Relaxed structures from a DFT study of interstitial Ga near the interface of amorphous Al2O3 on amorphous InGaZn4O7

They can include metastable forms and reference structures, such as a clean host or a free molecule. Learned potentials proposed many of the starting structures, and made any amorphous part.

A periodic cell (Al52Ga12In11O155Zn44, charge +1), relaxed in r2SCAN:
274
Lattice="11 0 0 0 11 0 0 0 25.5228" pbc="T T T"
Al 3.65 1.368 0.006
Zn 3.578 4.358 0.069
O 5.531 3.889 0.171
O 8.604 7.75 0.171
Zn 0.589 1.342 0.271
Al 10.721 4.572 0.357
Zn 5.117 8.637 0.433
Ga 6.662 0.5 0.537
Zn 2.235 7.037 0.465
Zn 10.541 7.87 0.483
O 7.04 9.732 0.597
In 7.606 5.808 0.712
O 3.231 8.889 0.795
Zn 8.628 2.309 1.45
O 3.011 5.59 1.401
O 6.034 7.195 1.435
O 3.931 1.894 1.658
O 10.425 1.545 1.819
O 6.878 1.375 2.129
O 7.747 3.979 2.058
O 10.88 4.455 2.13
O 0.911 7.579 2.062
In 7.772 8.437 2.151
In 5.691 3.185 2.307
Zn 4.487 6.489 2.387
O 8.714 6.568 2.532
Zn 1.386 5.652 2.599
Zn 2.383 8.907 2.679
Zn 10.73 10.883 2.801
O 1.688 10.7 2.939
Ga 3.067 0.959 3.039
O 9.569 9.33 2.97
Zn 0.335 2.762 3.186
O 4.869 4.854 3.338
Zn 10.531 7.661 3.516
In 8.938 4.8 3.647
O 3.819 7.889 3.604
O 6.986 9.574 3.676
O 4.438 10.951 3.74
Zn 6.365 0.578 3.834
O 2.167 2.427 3.786
O 5.431 2.45 4.433
Zn 5.251 8.986 4.425
O 1.94 5.468 4.461
Ga 8.693 10.008 4.631
O 10.177 3.345 4.703
In 3.402 3.842 4.71
O 10.316 0.161 4.781
Zn 5.745 5.778 4.83
O 0.999 8.411 4.777
O 9.947 6.35 5.019
Zn 2.644 7.268 5.072
Zn 1.078 10.367 5.206
O 7.562 5.015 5.276
O 7.701 0.44 5.354
Zn 4.405 0.675 5.599
O 6.382 7.415 5.55
In 0.346 4.835 5.773
Zn 9.442 1.619 5.854
Ga 8.158 6.879 5.903
O 8.944 8.676 5.893
O 2.544 0.344 6.074
O 4.68 4.678 6.092
In 6.465 3.269 6.175
O 5.024 9.8 6.197
In 10.839 8.019 6.537
O 1.882 3.618 6.636
O 3.318 7.716 6.82
Zn 1.545 1.692 6.918
Zn 6.669 10.772 6.891
O 5.484 1.459 7.085
O 8.209 2.47 7.147
Zn 5.403 8.138 7.205
Zn 3.014 9.669 7.212
O 0.908 9.581 7.35
O 10.744 1.515 7.534
O 0.558 6.235 7.454
O 8.65 6.806 7.747
Zn 4.65 5.109 7.961
Zn 2.342 6.86 8.204
O 6.198 3.993 8.259
O 6.794 9.574 8.408
Zn 4.22 1.213 8.525
Zn 9.706 2.889 8.461
Ga 1.957 3.855 8.495
O 5.571 6.746 8.533
Zn 0.073 10.858 8.503
Zn 6.944 2.244 8.704
Zn 7.251 5.613 8.732
O 2.575 2.156 8.901
Zn 10.186 5.77 8.869
O 3.896 10.311 8.861
O 3.076 5.171 9.111
In 8.365 8.426 9.149
O 8.754 4.479 9.273
O 0.364 4.02 9.385
O 9.559 10.117 9.652
O 5.669 1.357 9.94
O 2.193 7.78 9.855
Zn 5.688 10.195 9.983
O 8.6 2.015 10.101
O 1.183 10.994 10.172
O 10.225 7.119 10.339
Zn 5.517 7.246 10.386
O 7.478 7.085 10.5
In 2.864 9.616 10.553
Ga 8.539 0.305 10.719
Ga 8.326 3.711 10.922
In 2.121 1.724 10.951
Ga 0.909 7.279 11.015
Zn 3.433 5.12 11.076
O 4.734 8.823 11.193
Zn 10.874 10.052 11.225
Zn 0.268 4.371 11.297
O 7.154 10.335 11.297
Ga 5.32 2.422 11.369
O 6.566 3.791 11.431
O 3.643 3.215 11.544
O 3.426 0.274 11.75
O 9.487 4.824 11.85
O 4.835 6.123 11.949
Zn 8.818 6.829 11.877
O 1.609 5.761 11.963
O 0.515 2.562 12.14
O 0.918 8.755 12.112
O 9.648 0.154 12.265
Zn 6.253 5.175 12.792
Zn 4.777 7.886 12.932
Ga 10.057 1.743 13.039
Zn 7.601 9.662 12.996
O 5.441 1.618 13.17
O 8.442 2.644 13.156
Al 3.896 0.569 13.388
O 8.939 8.282 13.395
O 7.819 5.968 13.638
Al 2.007 6.172 13.715
Zn 10.834 8.558 13.742
Zn 1.448 3.113 13.846
Zn 9.123 4.597 13.767
O 3.048 7.592 13.833
O 2.796 1.749 13.981
Zn 4.175 3.22 14.06
O 6.302 8.416 14.089
Ga 6.95 2.226 14.181
O 2.668 4.615 14.293
O 6.075 3.968 14.438
O 0.501 6.82 14.397
O 4.125 10.095 14.387
O 10.706 4.047 14.533
O 7.097 10.818 14.585
Al 7.787 7.395 14.745
O 10.709 1.454 14.755
O 1.185 9.78 14.786
Al 2.775 8.972 14.887
Al 5.731 9.812 15.235
Al 0.235 10.998 15.617
Al 10.724 2.931 15.846
O 7.705 1.878 15.853
Al 8.037 0.148 16.042
Al 6.055 5.014 15.959
O 9.231 7.527 15.995
O 9.6 10.296 15.964
O 4.189 2.994 16.061
O 4.349 5.529 16.147
O 6.758 6.631 16.059
Al 0.167 6.744 16.11
Al 2.954 4.338 16.181
O 1.454 3.189 16.309
O 1.826 5.918 16.549
O 3.171 8.394 16.529
O 5.226 0.18 16.646
O 6.493 9.056 16.678
O 7.475 4.354 16.921
Al 9.737 8.876 17.026
O 0.717 0.669 17.104
O 0.415 8.304 17.077
Al 4.727 1.8 17.17
O 9.69 2.962 17.221
O 10.436 5.591 17.248
Al 3.514 6.598 17.334
Al 7.866 2.648 17.471
Al 1.613 2.015 17.642
Al 8.702 5.43 17.661
Al 6.454 7.524 17.689
O 7.712 0.043 17.793
Al 1.972 8.715 17.839
Al 6.07 10.304 18.012
O 3.229 1.565 18.136
O 6.104 2.499 18.126
Ga 1.03 4.974 18.097
O 2.928 4.506 18.2
O 5.05 6.571 18.352
O 7.775 6.658 18.558
O 2.507 7.266 18.666
O 9.483 9.442 18.689
O 0.801 3.112 18.806
O 2.256 10.098 18.841
O 5.899 8.841 19.02
O 8.623 1.934 19.108
Al 10.002 3.042 19.149
Al 8.906 0.159 19.238
O 9.108 4.583 19.223
O 5.174 0.222 19.417
Al 3.407 0.331 19.368
Al 5.93 3.087 19.763
Al 2.867 4.196 19.963
O 1.085 5.465 19.954
Al 5.301 5.999 20.001
O 6.512 4.728 20.066
Al 10.022 8.546 20.091
O 10.692 0.343 20.234
Al 8.155 5.702 20.22
O 0.76 8.494 20.159
O 4.18 3.033 20.255
Al 2.056 7.147 20.363
O 9.376 7.022 20.478
Al 1.175 10.232 20.456
Al 5.091 8.656 20.578
O 7.823 10.75 20.595
O 3.716 5.626 20.651
O 2.478 0.434 20.847
O 10.48 3.061 20.942
Al 6.213 0.324 20.971
O 3.361 8.375 20.992
O 6.19 2.079 21.198
O 5.949 7.184 21.153
Al 0.486 4.454 21.33
Al 10.769 1.476 21.69
O 2.171 3.912 21.704
O 9.598 9.211 21.676
O 5.363 9.953 21.692
Al 4.597 2.567 21.952
O 8.388 5.605 22.062
O 1.885 6.671 22.101
Al 9.084 7.335 22.223
Al 8.473 10.476 22.279
O 0.944 10.178 22.401
Al 3.362 5.365 22.506
Al 2.401 0.363 22.647
O 9.281 1.137 22.554
O 4.094 1.107 22.753
O 1.157 1.744 22.846
O 4.778 4.092 22.834
Al 3.049 8.083 22.781
O 10.807 4.838 22.92
O 6.888 0.311 22.994
O 7.678 8.007 22.999
O 4.283 6.831 23.13
Al 6.046 7.238 23.1
O 10.505 7.51 23.276
O 7.582 3.396 23.404
Al 8.974 4.609 23.362
Al 10.669 9.327 23.433
Al 5.121 10.515 23.429
O 3.299 9.836 23.474
Al 7.936 1.675 23.572
Al 0.878 6.361 23.657
Al 1.656 3.282 23.76
O 9.023 9.96 23.94
O 2.292 5.029 23.958
Al 6.091 4.251 24.053
O 5.784 8.852 24.125
O 6.601 5.907 24.214
O 2.014 7.835 24.232
Al 7.75 8.9 24.599
O 3.095 2.748 24.654
Al 2.161 9.57 25.019
O 5.075 0.399 25.088
O 0.447 3.163 25.097
O 9.117 4.737 25.128
O 0.355 9.499 25.12
O 2.189 0.368 25.316
O 8.021 1.483 25.289
O 0.404 6.12 25.402

A periodic cell (Al52Ga12In11O155Zn44, charge +3), relaxed in HSE06:
274
Lattice="11 0 0 0 11 0 0 0 25.5228" pbc="T T T"
Al 3.644 1.37 0.005
Zn 3.572 4.365 0.046
Zn 0.586 1.374 0.214
O 5.525 3.887 0.176
O 8.602 7.773 0.174
Al 10.727 4.593 0.335
Zn 2.237 7.04 0.42
Zn 10.548 7.896 0.431
Zn 5.126 8.652 0.399
Ga 6.665 0.512 0.513
O 7.034 9.745 0.571
In 7.624 5.846 0.696
O 3.231 8.887 0.77
Zn 8.629 2.321 1.413
O 3.018 5.616 1.381
O 6.046 7.215 1.428
O 3.939 1.899 1.661
O 10.447 1.579 1.812
O 6.878 1.383 2.108
O 7.785 4.003 2.056
O 10.903 4.48 2.109
O 0.912 7.6 2.077
In 7.772 8.464 2.115
In 5.737 3.212 2.265
Zn 4.484 6.524 2.358
O 8.699 6.598 2.549
Zn 1.4 5.685 2.565
Zn 2.4 8.927 2.613
Zn 10.696 10.908 2.75
O 9.56 9.355 2.939
Ga 3.074 0.988 3.029
O 1.684 10.713 2.995
Zn 0.342 2.799 3.167
O 4.877 4.882 3.292
Zn 10.514 7.691 3.511
In 8.945 4.831 3.644
O 3.817 7.922 3.596
O 6.979 9.603 3.624
O 4.401 0.027 3.832
O 2.185 2.449 3.801
Zn 6.316 0.652 3.856
O 5.537 2.55 4.355
O 1.975 5.468 4.437
Zn 5.313 8.946 4.418
In 3.456 3.859 4.618
Ga 8.658 10.016 4.585
O 10.209 3.409 4.685
O 10.286 0.174 4.752
Zn 5.771 5.72 4.811
O 0.952 8.415 4.835
O 9.971 6.333 5.013
Zn 2.627 7.316 5.045
Zn 1.072 10.373 5.04
O 7.684 0.429 5.349
O 7.59 5.019 5.283
O 6.358 7.374 5.526
Zn 4.253 0.453 5.727
In 0.392 4.847 5.717
O 8.93 8.648 5.793
Zn 9.402 1.533 5.917
Ga 8.134 6.878 5.882
O 4.647 4.65 6.066
O 2.386 0.199 6.196
In 6.436 3.229 6.172
O 5.111 9.74 6.186
In 10.772 7.981 6.547
O 1.776 3.572 6.664
O 3.237 7.729 6.824
Zn 6.645 10.8 6.902
O 5.365 1.457 7.024
Zn 1.48 1.651 6.982
O 8.161 2.434 7.151
Zn 5.275 8.099 7.168
O 0.544 6.177 7.398
Zn 2.733 9.582 7.441
O 10.679 1.44 7.593
O 0.75 9.371 7.642
O 8.689 6.895 7.72
Zn 4.663 5.117 7.942
O 6.223 4.03 8.203
Zn 2.295 6.811 8.207
Zn 9.672 2.84 8.505
Ga 1.934 3.821 8.505
O 5.579 6.768 8.51
O 6.805 9.733 8.495
Zn 4.198 1.177 8.552
Zn 0.025 10.82 8.65
Zn 7.277 5.652 8.732
Zn 6.93 2.308 8.752
O 2.524 2.114 8.899
Zn 10.215 5.75 8.877
O 3.804 10.303 8.914
O 3.084 5.118 9.073
In 8.306 8.495 9.111
O 8.761 4.483 9.251
O 0.363 4.004 9.412
O 9.489 10.1 9.739
O 5.636 1.413 9.937
O 2.382 7.712 9.864
O 8.553 2.048 10.11
Zn 5.686 10.261 10.087
O 10.404 7.081 10.28
O 1.119 10.969 10.302
O 7.524 7.091 10.42
Zn 5.527 7.294 10.369
In 2.831 9.613 10.668
Ga 8.522 0.349 10.789
Ga 8.345 3.75 10.939
In 2.115 1.688 10.959
Ga 1.052 7.273 10.995
Zn 3.482 5.119 11.074
O 4.755 8.856 11.216
Zn 0.312 4.407 11.328
Ga 5.329 2.456 11.395
O 6.582 3.833 11.43
Zn 10.745 9.907 11.372
O 7.116 10.464 11.427
O 3.635 3.205 11.505
O 3.449 0.319 11.807
O 9.513 4.88 11.82
Zn 8.95 6.922 11.765
O 4.888 6.149 11.919
O 1.68 5.757 11.983
O 1.171 8.777 12.045
O 9.708 0.33 12.23
O 0.623 2.63 12.181
O 9.372 8.592 12.735
Zn 6.351 5.269 12.785
Zn 4.787 7.902 12.935
Zn 7.744 9.617 13.027
Ga 10.116 1.863 13.054
O 5.52 1.669 13.183
O 8.501 2.768 13.151
Al 3.989 0.594 13.426
O 7.917 6.143 13.624
Al 2.054 6.169 13.743
Zn 0.024 8.586 13.713
Zn 9.221 4.76 13.762
Zn 1.543 3.072 13.915
O 3.087 7.592 13.881
O 2.964 1.774 14.14
Zn 4.244 3.272 14.135
O 6.37 8.373 14.091
Ga 7.012 2.368 14.16
O 2.715 4.62 14.329
O 6.109 4.062 14.407
O 0.524 6.823 14.389
O 4.188 10.076 14.377
O 10.743 4.074 14.538
O 7.169 10.718 14.605
O 10.788 1.504 14.742
O 1.249 9.825 14.793
Al 7.574 7.296 14.942
Al 2.822 8.99 14.917
Al 5.774 9.798 15.237
Al 0.277 0.041 15.617
O 7.703 1.884 15.822
Al 10.76 2.962 15.854
O 9.096 7.669 15.867
Al 8.075 0.172 16.014
O 9.65 10.359 15.951
Al 5.89 4.855 16.082
Al 0.182 6.732 16.1
O 4.454 3.205 16.198
Al 2.951 4.396 16.245
O 4.269 5.634 16.165
O 6.66 6.482 16.175
O 1.523 3.187 16.277
O 5.265 0.191 16.618
O 1.768 5.916 16.577
O 3.125 8.412 16.569
O 6.366 8.952 16.688
O 7.397 4.283 16.987
O 0.361 8.304 17.022
Al 9.696 8.908 16.972
O 0.709 0.736 17.103
Al 4.793 1.8 17.192
O 9.678 3.049 17.188
O 10.36 5.664 17.25
Al 3.486 6.668 17.365
Al 7.876 2.609 17.474
Al 1.636 2.053 17.639
Al 8.652 5.339 17.695
O 7.716 10.969 17.745
Al 6.411 7.473 17.76
Al 1.89 8.717 17.846
Al 6.063 10.258 17.988
O 3.254 1.566 18.085
Ga 0.981 5.025 18.13
O 6.152 2.417 18.198
O 2.887 4.512 18.215
O 4.989 6.58 18.423
O 7.751 6.601 18.581
O 2.432 7.268 18.671
O 9.485 9.415 18.665
O 0.783 3.145 18.767
O 2.202 10.112 18.816
O 8.683 1.873 19.027
Al 10.011 3.021 19.142
O 5.946 8.824 19.056
Al 8.913 0.115 19.213
Al 3.384 0.319 19.324
O 9.093 4.542 19.259
O 5.142 0.175 19.38
Al 5.915 3.092 19.781
Al 2.847 4.212 19.975
O 1.07 5.459 19.98
O 6.492 4.725 20.098
Al 5.281 5.993 20.054
Al 10.006 8.53 20.078
O 10.675 0.323 20.224
Al 8.146 5.689 20.235
O 0.744 8.496 20.15
O 4.162 3.049 20.257
Al 2.041 7.156 20.379
Al 1.153 10.236 20.434
O 9.366 7.009 20.482
Al 5.093 8.655 20.587
O 7.812 10.761 20.574
O 3.69 5.629 20.679
O 2.465 0.441 20.81
Al 6.191 0.316 20.919
O 10.499 3.03 20.929
O 3.357 8.374 20.989
O 6.16 2.062 21.196
O 5.931 7.184 21.187
Al 0.468 4.436 21.338
Al 10.77 1.446 21.683
O 2.154 3.907 21.727
O 9.573 9.204 21.659
O 5.349 9.971 21.682
Al 4.576 2.571 21.951
O 8.374 5.608 22.072
O 1.878 6.68 22.108
Al 9.072 7.338 22.219
Al 8.46 10.486 22.257
O 0.929 10.192 22.373
O 9.275 1.138 22.541
Al 3.349 5.374 22.518
Al 2.398 0.362 22.602
O 4.071 1.115 22.752
O 4.766 4.087 22.85
Al 3.048 8.091 22.777
O 1.153 1.729 22.852
O 10.791 4.842 22.918
O 6.886 0.309 22.999
O 7.672 7.992 23.015
Al 6.036 7.238 23.109
O 4.27 6.833 23.151
O 10.495 7.52 23.27
O 7.581 3.399 23.415
Al 8.965 4.617 23.366
Al 10.661 9.336 23.401
Al 5.118 10.539 23.412
O 3.28 9.856 23.466
Al 7.932 1.673 23.555
Al 0.864 6.372 23.639
Al 1.653 3.288 23.733
O 9.02 9.965 23.917
O 2.281 5.038 23.965
Al 6.089 4.251 24.056
O 5.773 8.866 24.103
O 6.588 5.907 24.239
O 1.999 7.858 24.215
Al 7.748 8.915 24.577
O 3.064 2.745 24.668
Al 2.155 9.589 24.998
O 5.072 0.415 25.083
O 0.431 3.183 25.069
O 9.114 4.76 25.133
O 0.35 9.523 25.094
O 8.03 1.486 25.274
O 2.188 0.362 25.4
O 0.402 6.145 25.394

A periodic cell (Al52Ga12In11O155Zn44, charge +3), relaxed in HSE06:
274
Lattice="11 0 0 0 11 0 0 0 25.5228" pbc="T T T"
Al 3.667 1.361 0.039
Zn 3.618 4.364 0.044
Zn 0.623 1.383 0.206
O 5.573 3.89 0.19
O 8.626 7.76 0.197
Al 10.749 4.594 0.329
Zn 2.265 7.008 0.389
Zn 10.577 7.889 0.394
Zn 5.144 8.646 0.41
Ga 6.688 0.501 0.513
O 7.043 9.729 0.587
In 7.657 5.833 0.69
O 3.247 8.858 0.769
Zn 8.654 2.318 1.407
O 3.039 5.606 1.386
O 6.072 7.202 1.432
O 3.976 1.904 1.687
O 10.467 1.579 1.811
O 6.908 1.374 2.112
O 7.812 4.002 2.057
O 10.911 4.488 2.109
O 0.917 7.597 2.061
In 7.784 8.454 2.129
In 5.765 3.204 2.267
Zn 4.503 6.521 2.351
Zn 1.411 5.69 2.553
O 8.729 6.601 2.574
Zn 2.402 8.912 2.603
Zn 10.702 10.909 2.747
Ga 3.085 0.98 3.029
O 9.566 9.359 2.954
O 1.696 10.704 3.001
Zn 0.352 2.807 3.159
O 4.901 4.88 3.29
Zn 10.513 7.676 3.482
O 3.827 7.912 3.596
O 6.987 9.59 3.643
In 8.953 4.828 3.651
O 4.419 0.015 3.825
Zn 6.338 0.64 3.847
O 2.192 2.444 3.8
O 5.547 2.538 4.357
O 1.973 5.469 4.433
Zn 5.304 8.955 4.418
In 3.462 3.868 4.586
Ga 8.672 10.01 4.598
O 10.216 3.41 4.687
O 10.294 0.175 4.758
Zn 5.775 5.73 4.813
O 0.97 8.415 4.811
O 9.975 6.341 5.034
Zn 2.639 7.305 5.043
Zn 1.087 10.381 5.019
O 7.591 5.021 5.287
O 7.69 0.421 5.36
O 6.362 7.378 5.542
Zn 4.282 0.49 5.707
In 0.389 4.862 5.723
O 8.934 8.65 5.824
Zn 9.404 1.549 5.904
Ga 8.137 6.878 5.903
O 4.636 4.652 6.051
O 2.402 0.238 6.163
In 6.436 3.236 6.163
O 5.075 9.736 6.194
In 10.794 7.993 6.516
O 1.759 3.597 6.673
O 3.234 7.711 6.833
Zn 6.646 10.768 6.896
O 5.389 1.451 7.027
Zn 1.484 1.674 6.964
O 8.167 2.452 7.147
Zn 5.298 8.092 7.176
Zn 2.788 9.601 7.34
O 0.509 6.198 7.428
O 10.682 1.459 7.582
O 0.791 9.382 7.603
O 8.642 6.865 7.748
Zn 4.621 5.113 7.925
O 6.181 4.014 8.193
Zn 2.253 6.866 8.233
Zn 4.187 1.212 8.536
Zn 9.662 2.848 8.507
Ga 1.903 3.85 8.509
O 5.548 6.747 8.518
O 6.833 9.675 8.472
Zn 0.015 10.816 8.575
Zn 6.921 2.298 8.728
Zn 7.234 5.628 8.725
O 3.836 10.311 8.84
O 2.518 2.149 8.894
Zn 10.15 5.765 8.884
O 3.039 5.168 9.064
In 8.336 8.457 9.173
O 8.718 4.469 9.266
O 0.328 4.026 9.413
O 9.516 10.112 9.731
O 5.637 1.398 9.92
O 2.211 7.766 9.909
Zn 5.68 10.239 10.015
O 8.55 2.028 10.118
O 1.169 0.002 10.224
O 10.214 7.107 10.327
Zn 5.496 7.265 10.376
O 7.462 7.099 10.475
In 2.851 9.634 10.556
Ga 8.505 0.326 10.77
Ga 8.304 3.727 10.946
In 2.111 1.737 10.968
Ga 0.879 7.297 11.027
Zn 3.402 5.152 11.053
O 4.719 8.852 11.158
Zn 0.246 4.382 11.335
Zn 10.857 10.104 11.314
Ga 5.299 2.462 11.361
O 3.613 3.238 11.445
O 6.535 3.84 11.389
O 7.116 10.388 11.361
O 3.443 0.314 11.713
O 9.46 4.851 11.848
O 4.801 6.154 11.924
Zn 8.785 6.858 11.88
O 1.58 5.773 11.971
O 0.824 8.731 12.136
O 0.532 2.586 12.156
O 9.634 0.24 12.276
Zn 6.222 5.211 12.779
Zn 4.711 7.934 12.914
O 5.485 1.658 13.129
Ga 10.052 1.811 13.075
O 8.42 2.696 13.131
Zn 7.54 9.707 13.062
Al 3.948 0.631 13.34
O 8.881 8.294 13.405
O 7.788 5.999 13.633
Al 2.012 6.216 13.713
Zn 9.112 4.64 13.778
O 2.978 7.68 13.763
Zn 10.78 8.535 13.802
O 2.865 1.83 13.923
Zn 1.454 3.139 13.906
Zn 4.154 3.286 14.13
O 6.206 8.408 14.108
Ga 6.943 2.303 14.188
O 4.103 10.158 14.303
O 6.026 4.016 14.407
O 2.637 4.682 14.365
O 10.674 4.006 14.528
O 0.532 6.814 14.492
Al 7.649 7.448 14.703
O 1.074 9.836 14.678
O 7.037 10.762 14.658
O 10.677 1.456 14.767
Al 2.692 9.092 14.798
Al 5.609 9.822 15.297
Al 0.183 -0.001 15.621
O 7.716 1.895 15.838
Al 10.727 2.912 15.865
Al 5.884 4.903 16.033
O 9.567 10.283 15.968
Al 8.007 0.159 16.058
O 4.32 3.12 16.122
O 6.758 6.517 16.108
O 8.921 7.597 16.081
O 1.502 3.076 16.234
O 4.241 5.61 16.237
Al 0.33 6.651 16.202
Al 2.879 4.327 16.294
O 3.077 8.712 16.417
O 5.216 0.213 16.646
O 6.27 8.973 16.722
O 7.463 4.365 16.871
O 1.654 5.689 16.881
Al 8.359 5.954 17.013
Al 9.709 8.869 17.036
O 0.711 0.63 17.105
O 10.15 5.651 17.06
O 0.378 8.24 17.082
Al 4.763 1.833 17.204
O 9.743 2.898 17.268
Al 7.919 2.722 17.456
Al 1.614 1.979 17.62
Al 3.537 6.162 17.783
Al 6.355 7.542 17.818
Al 2.021 8.731 17.762
O 7.674 10.973 17.789
Al 6.015 10.28 18.014
O 3.238 1.567 18.108
O 6.155 2.506 18.128
O 3.192 4.455 18.262
Ga 0.38 4.962 18.323
O 5.135 6.451 18.525
O 7.786 6.642 18.535
O 2.593 7.339 18.684
O 9.472 9.436 18.684
O 0.846 3.109 18.777
O 2.241 10.095 18.837
O 8.579 1.936 19.118
O 5.884 8.832 19.085
Al 8.867 0.137 19.232
Al 3.4 0.332 19.339
Al 10.077 2.851 19.261
O 5.16 0.222 19.401
O 9.683 4.586 19.439
Al 6.008 3.051 19.777
Al 2.913 4.188 19.977
O 1.193 5.437 19.968
O 6.715 4.657 20.064
Al 8.388 5.639 20.07
Al 10.031 8.599 20.103
O 10.655 0.296 20.162
Al 5.459 5.895 20.16
O 0.767 8.504 20.197
O 4.249 3.023 20.282
O 9.4 7.068 20.441
Al 2.057 7.186 20.372
Al 1.171 10.253 20.365
Al 5.091 8.611 20.631
O 7.807 10.725 20.601
O 3.823 5.572 20.713
O 2.458 0.462 20.812
Al 6.196 0.3 20.942
O 10.643 2.83 21.007
O 3.368 8.371 21.029
O 6.234 2.043 21.217
O 5.973 7.177 21.239
Al 0.483 4.35 21.295
O 2.202 3.89 21.728
O 9.578 9.211 21.694
O 5.357 9.951 21.698
Al 10.873 1.252 21.79
Al 4.647 2.56 21.96
O 8.466 5.587 22.005
O 1.93 6.66 22.099
Al 9.084 7.313 22.191
O 0.825 10.352 22.336
Al 8.444 10.462 22.29
Al 3.387 5.351 22.513
Al 2.441 0.377 22.601
O 9.303 1.079 22.57
O 4.125 1.097 22.743
Al 3.079 8.057 22.797
O 4.821 4.068 22.871
O 10.844 4.811 22.889
O 6.895 0.297 23.026
O 1.233 1.714 22.953
O 7.707 7.963 23.041
Al 6.067 7.224 23.131
O 4.301 6.813 23.186
O 10.524 7.513 23.241
Al 9.012 4.61 23.331
O 7.628 3.391 23.409
Al 10.646 9.34 23.385
Al 5.136 10.536 23.423
O 3.249 9.867 23.462
Al 7.965 1.664 23.553
Al 0.884 6.349 23.605
Al 1.7 3.292 23.747
O 2.326 5.033 23.972
O 9.017 9.948 23.952
Al 6.142 4.234 24.066
O 5.786 8.857 24.11
O 6.636 5.89 24.241
O 2.009 7.854 24.209
Al 7.763 8.891 24.597
O 3.109 2.736 24.693
Al 2.168 9.587 25.011
O 5.083 0.395 25.102
O 0.476 3.193 25.089
O 9.146 4.759 25.111
O 0.366 9.527 25.064
O 8.041 1.486 25.276
O 0.426 6.139 25.372
O 2.22 0.341 25.492
